Computed values

ScZr2Si2 (P4/mbm), (310) surface by r2SCAN+rVV10 => E_vac − EF 3.75 eV